Calculated properties

With CCSD(T) with measured sublimation enthalpies and rev-vdW-DF2's formation energy of the solid, we obtain for the reaction Ti(N(CH3)2)3Cp(g) + 2 SiH3CH3(g) → TiSi2(s) + 3 CH3NCH2(g) + 7/3 CH3CCH(g) + 16/3 H2(g) a reaction enthalpy at 298 K of 7.61 eV.